{"formula": "Ca3CoRhO6", "sg": "R-3c", "case": "neutral Ca-on-Co antisite, 44-atom cell, from the pure elements", "xc": "r2SCAN meta-GGA", "remark": "doubtful: the run may have ended in a false, metastable or unconverged electronic or spin state", "formation enthalpy [eV]": -4.05}
{"formula": "Co3Ni5", "sg": "Pmm2", "case": "neutral cobalt vacancy defect (site 1 of 3), supercell of 32 atoms, under cobalt-rich conditions", "xc": "r2SCAN meta-GGA", "formation enthalpy [eV]": 1.72}
{"formula": "Zr3TaN4", "sg": "R-3m", "case": "neutral N vacancy (next to 6 Zr), 32-atom cell, from the pure elements", "xc": "HSE06 hybrid DFT", "remark": "doubtful: it includes the strain energy of another functional's geometry", "formation enthalpy [eV]": 3.23}
{"formula": "MgHg3Te4", "sg": "Pmn21", "case": "neutral Te-on-Hg antisite (site 2 of 2), 32-atom cell, from the pure elements", "xc": "PET-OMat-S (machine-learned potential)", "formation enthalpy [eV]": 1.36}